Within transition-state theory on rev-vdW-DF2//r²SCAN+rVV10, (tert-butylimido)tris(dimethylamido)tantalum adsorbed on bare Ru(0001) (1.01 nm² cell, gas at 10 Pa) (remark: this method missed its lab check on desorption; crowded by its periodic images) is found to have a log10 of the equilibrium site occupancy (fraction of sites) by the intact molecule at 250 °C, neglecting reactions of 0.0.
Bis(ethylcyclopentadienyl)ruthenium adsorbed on a full inhibitor layer of ethanol (bound by EtOH → C2H5O* + ½ H2; 4.7 per nm²) on bare Cu(111) surface (1.48 nm² slab cell, gas phase at 10 Pa) was studied in transition-state theory on rev-vdW-DF2//r²SCAN+rVV10 (remark: not checked against measurements; with estimated vibrations), where its log10 of the equilibrium site occupancy (fraction of sites) by the intact molecule at 250 °C, neglecting reactions equals -10.3.
Tetrakis(dimethylamido)hafnium adsorbed on bare WC(0001), ending in W (0.88 nm² slab cell, gas phase at 10 Pa) was studied in transition-state theory on rev-vdW-DF2//r²SCAN+rVV10 (remark: not checked against measurements), where its log10 of the equilibrium site occupancy (fraction of sites) by the intact molecule at 250 °C, neglecting reactions equals 0.0.
Within transition-state theory on rev-vdW-DF2//r²SCAN+rVV10, bis(ethylcyclopentadienyl)ruthenium adsorbed on a full inhibitor layer of (dimethylamino)trimethylsilane (bound by SiMe3(NMe2) + H* → SiC3H9* + C2H7N; 3.9 per nm²), less one molecule per cell, on amorphous Ta2O5 surface bearing 4.7 OH groups per nm² (1.27 nm² slab cell, gas phase at 10 Pa) (remark: not checked against measurements; crowded by its periodic images; one patch of a glass that a learned potential made; the slab has a lower form; with estimated vibrations) is found to have a log10 of the equilibrium site occupancy (fraction of sites) by the intact molecule at 250 °C, neglecting reactions of -8.4.
Within transition-state theory on r²SCAN+rVV10, HfCl4 adsorbed on a full inhibitor layer of p-toluidine (bound by toluidine → C7H8N* + ½ H2; 2.0 per nm²) on bare W(110) (1.48 nm² cell, gas at 10 Pa) (remark: not checked against measurements; with estimated vibrations) is found to have a log10 of the equilibrium site occupancy (fraction of sites) by the intact molecule at 250 °C, neglecting reactions of -1.4.
Within transition-state theory on optB88-vdW//r²SCAN+rVV10, bis(cyclopentadienyl)ruthenium adsorbed on a full inhibitor layer of aniline (bound by aniline → C6H6N* + ½ H2; 4.5 per nm²), less one molecule per cell, on bare (100) face of TiN (1.78 nm² slab cell, gas phase at 10 Pa) (remark: not checked against measurements; with estimated vibrations) is found to have a log10 of the equilibrium site occupancy (fraction of sites) by the intact molecule at 250 °C, neglecting reactions of 0.0.
Triethylaluminium adsorbed on a full inhibitor layer of (dimethylamino)trimethylsilane (bound by SiMe3(NMe2) + H* → SiC3H9* + C2H7N; 2.8 per nm²), less one molecule per cell, on amorphous SiO2 surface bearing 4.1 OH groups per nm² (1.45 nm² slab cell, gas phase at 10 Pa) was studied in transition-state theory on r²SCAN+rVV10 (remark: not checked against measurements; one patch of a glass that a learned potential made; the slab has a lower form; with estimated vibrations), where its log10 of the equilibrium site occupancy (fraction of sites) by the intact molecule at 250 °C, neglecting reactions equals -5.2.
Within transition-state theory on HSE06-D3(BJ)//r²SCAN+rVV10, bis(ethylcyclopentadienyl)ruthenium adsorbed on a full inhibitor layer of 3-hexyne (bound by hexyne + H* → C6H11*; 2.7 per nm²) on amorphous TiO2 surface bearing 4.1 OH groups per nm² (1.46 nm² slab cell, gas phase at 10 Pa) (remark: not checked against measurements; one patch of a glass that a learned potential made; with estimated vibrations) is found to have a log10 of the equilibrium site occupancy (fraction of sites) by the intact molecule at 250 °C, neglecting reactions of -8.4.
Within transition-state theory on ωB97M-V//r²SCAN+rVV10, HfCl4 adsorbed on a full inhibitor layer of bis(dimethylamino)dimethylsilane (bound by SiMe2(NMe2)2 + H* → SiC4H12N* + C2H7N; 2.0 per nm²) on β-Si3N4(0001) with 6.0 OH and 6.0 NH per nm² (1.50 nm² cell, gas at 10 Pa) (remark: not checked against measurements; the slab has a lower form; with estimated vibrations) is found to have a log10 of the equilibrium site occupancy (fraction of sites) by the intact molecule at 250 °C, neglecting reactions of -4.8.
Within transition-state theory on optB88-vdW//r²SCAN+rVV10, Mo(CO)6 adsorbed on a full inhibitor layer of 2,2,6,6-tetramethyl-3,5-heptanedione (enol) (bound by Hthd + OH* → C11H19O2* + H2O; 1.8 per nm²), less one molecule per cell, on amorphous Al2O3 surface bearing 7.2 OH groups per nm² (1.11 nm² slab cell, gas phase at 10 Pa) (remark: not checked against measurements; one patch of a glass that a learned potential made; the slab has a lower form; with estimated vibrations) is found to have a log10 of the equilibrium site occupancy (fraction of sites) by the intact molecule at 250 °C, neglecting reactions of -4.8.
Within transition-state theory on ωB97M-V//r²SCAN+rVV10, methoxo(methyl)bis(methylcyclopentadienyl)hafnium adsorbed on amorphous HfO2 surface bearing 6.7 OH groups per nm² (1.19 nm² slab cell, gas phase at 10 Pa) (remark: not checked against measurements; one patch of a glass that a learned potential made) is found to have a log10 of the equilibrium site occupancy (fraction of sites) by the intact molecule at 250 °C, neglecting reactions of -0.4.
Acetylacetone (enol) adsorbed on bare TiSi2(001) in the C54 phase (1.57 nm² slab cell, gas phase at 10 Pa) was studied in transition-state theory on optB88-vdW//r²SCAN+rVV10 (remark: not checked against measurements; the slab has a lower form), where its log10 of the equilibrium site occupancy (fraction of sites) by the intact molecule at 250 °C, neglecting reactions equals 0.0.
Butanethiol adsorbed on amorphous Si2N2O with 1.7 NH2, 3.4 OH and 3.4 NH per nm² (1.18 nm² cell, gas at 10 Pa) was studied in transition-state theory on ωB97M-V//r²SCAN+rVV10 (remark: not checked against measurements; one patch of a glass that a learned potential made; the slab has a lower form), where its log10 of the equilibrium site occupancy (fraction of sites) by the intact molecule at 250 °C, neglecting reactions equals -6.7.
Tetrakis(dimethylamido)molybdenum adsorbed on bare Co(0001) surface (0.84 nm² slab cell, gas phase at 10 Pa) was studied in transition-state theory on rev-vdW-DF2//r²SCAN+rVV10 (remark: this method missed its lab check on desorption; crowded by its periodic images), where its log10 of the equilibrium site occupancy (fraction of sites) by the intact molecule at 250 °C, neglecting reactions equals 0.0.
Within transition-state theory on optB88-vdW//r²SCAN+rVV10, (dimethylamino)trimethylsilane adsorbed on amorphous-like RuO2 layer on Ru(0001) with 3.8 surface OH per nm² (modelling Ru's native oxide) (1.57 nm² slab cell, gas phase at 10 Pa) (remark: not checked against measurements; includes a change of the surface's moments; includes a rearrangement of the surface; its electronic state is in doubt; one patch of a glass that a learned potential made) is found to have a log10 of the equilibrium site occupancy (fraction of sites) by the intact molecule at 250 °C, neglecting reactions of -2.4.
Tetrakis(tert-butoxo)hafnium adsorbed on hydroxylated m-ZrO2(-111) slab carrying 4.5 bridging OH per nm² (1.33 nm² slab cell, gas phase at 10 Pa) was studied in transition-state theory on HSE06-D3(BJ)//r²SCAN+rVV10 (remark: not checked against measurements; includes a rearrangement of the surface), where its log10 of the equilibrium site occupancy (fraction of sites) by the intact molecule at 250 °C, neglecting reactions equals 0.0.
Acetic acid adsorbed on AlN(0001), with NH2 on three in four of the top Al atoms and NH3 on the rest (1.00 nm² cell, gas at 10 Pa) was studied in transition-state theory on r²SCAN+rVV10 (remark: not checked against measurements; the polar slab has an unscreened field), where its log10 of the equilibrium site occupancy (fraction of sites) by the intact molecule at 250 °C, neglecting reactions equals -6.7.
Bis(ethylcyclopentadienyl)ruthenium adsorbed on a full inhibitor layer of butylphosphonic acid (bound by BuPO3H2 + OH* → PC4H10O3* + H2O; 1.4 per nm²), less one molecule per cell, on native oxide of tungsten, modeled as amorphous WO3 with 4.1 OH per nm² (1.46 nm² slab cell, gas phase at 10 Pa) was studied in transition-state theory on rev-vdW-DF2//r²SCAN+rVV10 (remark: not checked against measurements; one patch of a glass that a learned potential made; with estimated vibrations), where its log10 of the equilibrium site occupancy (fraction of sites) by the intact molecule at 250 °C, neglecting reactions equals -3.8.
Within transition-state theory on rev-vdW-DF2//r²SCAN+rVV10, tricarbonyl(trimethylenemethane)ruthenium adsorbed on a full inhibitor layer of aniline (bound by aniline → C6H6N* + ½ H2; 2.6 per nm²) on bare Mo(110) surface (1.54 nm² slab cell, gas phase at 10 Pa) (remark: not checked against measurements; with estimated vibrations) is found to have a log10 of the equilibrium site occupancy (fraction of sites) by the intact molecule at 250 °C, neglecting reactions of -10.3.
RuO4 adsorbed on bare Ir(111) surface (1.02 nm² slab cell, gas phase at 10 Pa) was studied in transition-state theory on optB88-vdW//r²SCAN+rVV10 (remark: not checked against measurements; a lower, reacted state exists), where its log10 of the equilibrium site occupancy (fraction of sites) by the intact molecule at 250 °C, neglecting reactions equals 0.0.